Simulation summary

DFT (r2SCAN) gives Ge at the (11-23)[1-100] symmetric tilt grain boundary of hcp Ru (one solute atom per 0.83 nm²) (remark: this method missed its lab check) a segregation energy from a substitutional site in bulk Ru (negative if bound) (most stable site) of -1.06 eV.

RPBE gives Re-segregated Ru(0001)/α-quartz SiO2(0001) coincidence interface, O-terminated (one solute atom per 0.82 nm², matched at 13:4 surface cells, rotated by 13.9°, SiO2 strained by -0.9% and -0.9%) (remark: not checked against measurements; an idealized interface, with no sites tried inside the SiO2) a segregation energy from a substitutional site in bulk Ru (negative if bound) (most stable site) of -0.28 eV.